Formula & Space group & Functional & Vibrational free energy (50 K) [meV/atom] & Vibrational free energy (100 K) [meV/atom] & Vibrational free energy (200 K) [meV/atom] & Vibrational free energy (298 K) [meV/atom] & Vibrational free energy (600 K) [meV/atom] & Vibrational free energy (1000 K) [meV/atom] \\
\hline
K2S2 & No. 189 & r²SCAN+rVV10 & 28 & 23 & 1 & -32 & -176 & -427 \\
Ca3K2O10Si3 & No. 15 & r²SCAN & 76 & 74 & 65 & 49 & -36 & -202 \\
ordered Mg0.5Hg0.5Te & No. 31 & r²SCAN+rVV10 & 20 & 11 & -21 & -64 & -239 & -532 \\
Cu2MoO12Sr4W & No. 83 & r²SCAN & 58 & 55 & 44 & 23 & -76 & -264 \\
AgO3Y & No. 57 & r²SCAN & 60 & 58 & 48 & 29 & -65 & -245 \\
AsBaF5 & No. 57 & r²SCAN & 42 & 38 & 21 & -6 & -128 & -349 \\
CaIrO6Te & No. 163 & r²SCAN & 70 & 69 & 61 & 45 & -37 & -201 \\
SrCoP2O7 & P21/c & r²SCAN+U & 88 & 87 & 78 & 63 & -15 & -169 \\
B4Ga3O12Sr & No. 155 & r²SCAN & 94 & 93 & 86 & 73 & 2 & -143 \\
O4Sr2Ti & No. 14 & r²SCAN & 58 & 55 & 43 & 22 & -79 & -270 \\
La2Te4SeS & Amm2 & r²SCAN+rVV10 & 21 & 14 & -12 & -50 & -211 & -485 \\
NiO10P2Ti2 & No. 14 & r²SCAN+U & 90 & 89 & 83 & 70 & 0.0 & -144 \\